NH2/NH-terminated β-Si3N4(0001) (6.0 and 6.0 nm⁻², respectively), reaction N-H* + SiHMe(OEt)2 → N-SiHMe(OEt)* + EtOH (first ligand exchange), 1.50 nm² cell by r2SCAN+rVV10 → equilibrium length of the product's newly created Si-N bond 1.70 Å